{"compound": "Ga2NP", "space_group": "R3m", "system": "S_N, sublattice concentration 1/7", "method": "MACE-MPA-0 (machine-learned potential)", "substitutional energy [eV]": -1.2}